- Fe2GeS4 in Fd-3m, #227, +0.8% biaxial strain in the (001) plane: DFT-PBE density of states within about 0.4 eV of the Fermi level 0.519 states/eV per atom